Simulation summary

Crystal & Symmetry & System & Theory & Remark & Result \\
\hline
amorphous Al₂O₃ with 7.2 OH/nm² & - & reaction SiMe3(NEt2) → SiMe3* + NEt2* (SiMe3(NEt2) = (diethylamino)trimethylsilane), 1.11 nm² cell & ωB97M-V//r2SCAN+rVV10 & not checked against measurements; one patch of a glass that a learned potential made; the slab has a lower form & annealed-surface reaction energy, separated reactants to adsorbed products -1.00 eV \\
Ru (0001), bare & - & reaction C2H5O* + H2O → EtOH + OH* at a full inhibitor layer of ethanol (bound by EtOH → C2H5O* + ½ H2; 5.7 per nm²), 1.57 nm² cell, gas at 10 Pa & transition-state theory on optB88-vdW//r2SCAN+rVV10 & r2SCAN+rVV10 missed its lab check on layers' densities and losses; a barrierless path may exist & decadic logarithm of the reverse reaction rate constant, k in s⁻¹, at 250 °C 12.8; log10 of the reactive sticking coefficient at 250 °C -2.8 \\
HfN & Fm-3m & Mn migration by the vacancy mechanism, on Hf's site, paired with a vacancy of Hf & optB86b-vdW on r2SCAN geometries & not checked against measurements; activation energies built on it missed their lab check & barrier to long-range 3D migration 3.38 eV; highest saddle-point energy for solute jumps, relative to the most stable solute–vacancy pair 1.14 eV \\
BCl₃ adsorbed on the fluorinated m-HfO₂(1̄11) surface with a surface F density of 18.3 nm⁻² & - & coverage 0.76 per nm², intact & RPBE-D3//r2SCAN+rVV10 & not checked against measurements; the surface is metastable, as it has a lower form & electronic adsorption energy ΔE_ads, exothermic negative -0.29 eV \\
zinc- and titanium-codoped wurtzite AlN, with 8.33% and 8.33% of cation sites occupied, respectively & - & (0001) film at -3% biaxial strain, one quasi-random Al40Zn4Ti4N48 cell & DFT (LDA) & not checked against measurements & static dielectric tensor component ε_11 = ε_22 at constant strain (3 ∥ c) 8.77; static relative permittivity ε_r along c at constant strain 10.87 \\
alpha-quartz SiO₂ & - & P-S pair (P_{Si}–S_{O}), charge +1 & DFT-r2SCAN & such values missed their lab check & initial-state ΔE_B(O 1s), defective minus perfect crystal, for a single atom 2.1 Å from the defect centre (lower signed value of 2 site types there) 2.29 eV; initial-state O 1s core-level binding energy shift relative to the pristine crystal for an atom 2.1 Å from the defect center (higher value of 2 inequivalent site types at that distance) 2.37 eV; O 1s binding energy shift relative to defect-free bulk in the initial-state approximation (single atom 2.2 Å from the defect centre) 2.49 eV; Si 2p binding energy shift relative to defect-free bulk in the initial-state approximation (single atom 2.7 Å from the defect centre) 1.13 eV; Si 2p binding energy shift relative to defect-free bulk in the initial-state approximation (single atom 3.1 Å from the defect centre) 1.32 eV; O 1s binding energy shift relative to defect-free bulk in the initial-state approximation (single atom 3.1 Å from the defect centre) 0.98 eV \\
MIM capacitor stack with an amorphous Al₂O₃ dielectric and TaN(001) electrodes & - & - & DFT-HSE06 & one small model of the interface & Bader electrons gained by the electrode per unit interface area -0.47 per nm² \\
hydrogen ingress at the (111) face of copper & - & the most weakly bound atom of an adsorbed layer of 15.8 H atoms/nm² (8 per cell), with the others left on the surface, from its most stable site on the surface to that up to 2.15 Å deep & BEEF-vdW on rescaled rev-vdW-DF2 geometries & not checked against measurements & overall energy barrier without zero-point correction 0.41 eV \\